When bismuth substituting for silicon (Bi_Si) in beta-trisilicon tetranitride in P63/m, hexagonal (M_tot = 0 μ_B at q = -1, M_tot = 1 μ_B at q = -2) is calculated with HISS (remark: it has rearranged away from the named sites; such values missed their lab check), the vertical emission energy if radiative (electron capture at charge -1) is 0.07 eV, the vertical photoionization energy (electron release from charge -2) is 2.27 eV, the vertical emission energy if radiative (hole capture at charge -2) is 4.35 eV and the vertical photoionization energy (hole release from charge -1) is 6.55 eV.
When interstitial Co in 4H-SiC in P63mc (net spin 1 μB at charge 0 and 0 μB at charge -1) is calculated with r²SCAN (remark: one charge is never the lowest (negative U); such energies were too low in their lab check), the vertical emission energy if radiative (electron capture at charge 0) is 0.91 eV, the vertical photoionization energy (electron release from charge -1) is 1.55 eV, the vertical emission energy if radiative (hole capture at charge -1) is 1.06 eV and the vertical photoionization energy (hole release from charge 0) is 1.70 eV.
When boron substituting for hafnium (B_Hf) in baddeleyite-type hafnium(IV) oxide (M_tot = 1 μ_B at q = 0, M_tot = 0 μ_B at q = -1) is calculated with HISS (remark: it has rearranged away from the named sites; such values missed their lab check), the vertical emission energy if radiative (electron capture at charge 0) is 3.65 eV.
We ran HSE06 on Mn on Ga's site in wurtzite GaN in P63mc (net spin 4 μB at charge 0 and 5 μB at charge -1) (remark: such energies were too low in their lab check) and found that its vertical emission energy if radiative (electron capture at charge 0) is 0.88 eV, its vertical photoionization energy (electron release from charge -1) is 2.25 eV, its vertical emission energy if radiative (hole capture at charge -1) is 0.96 eV and its vertical photoionization energy (hole release from charge 0) is 2.33 eV.